First-principles data

scandium manganese niobium oxide Sc2MnNbO7 (Cm, #8) by HLE17 (remark: doubtful) -> electron effective mass 7.70 m_0
CdHg2S5SeZn3 (Cm, #8), +1.2% isotropic strain within the (001) plane by PBEsol -> lowest optical phonon frequency at Γ (imaginary shown as negative) 17.50 cm-1